Calculations on one impact of a neutral 4 eV Xe atom on bare Pt(111) (incident at 45° from the normal, on a line that passes 1.59 Å from Pt at the top and 1.69 Å from Pt at the top, slab at 0 K, depths below the host's highest atom, negative above it) with r2SCAN molecular dynamics (remark: one trajectory, not a mean) yield an E_kin of the slab at 431.3 fs of 0.62 eV and an E_kin of the slab at 473.3 fs of 0.46 eV.